Computed values

formula	case	method	remark	result
hydrogen diffusion along the CSL heterointerface of Cu(111) and Ta-terminated TaN(0001) in the WC structure	matched at 4:3 surface cells, rotated by 30°, TaN strained by -0.6% and -0.6%	DFT-PBEsol	the same calculation in r2SCAN missed its lab check; an idealized interface	hydrogen interstitial migration energy in the [-101] direction 0.47 eV; hydrogen interstitial migration energy in the [1-21] direction 0.47 eV
H diffusion along the coincidence interface of Ru(0001) with Ti(0001)	matched at 16:13 surface cells, rotated by 13.9°, Ti strained by 2.2% and 2.2%	DFT-r2SCAN	this method missed its lab check; an idealized interface; the defect probably lies lower away from the interface	hydrogen interstitial migration energy in the [2-1-10] direction 0.48 eV; hydrogen interstitial migration energy in the [01-10] direction 0.48 eV
H diffusion along the (20-21)[1-210] symmetric tilt grain boundary in hcp Ru	-	DFT-r2SCAN	this method missed its lab check	hydrogen interstitial migration energy in the [1-210] direction 0.10 eV; hydrogen interstitial migration energy in the [10-1-4] direction 0.87 eV